DFT results

Task: estimate the r2SCAN with the gap of HSE06, with independent particles result for trigonal BiGaTeO6 in P312, #149 (gap: HSE06, wavelength: 589, pitch: 265, height: 471).
Answer: n (film, λ = 589 nm) 2.15 and Im(ñ) of the film at 589 nm 0.00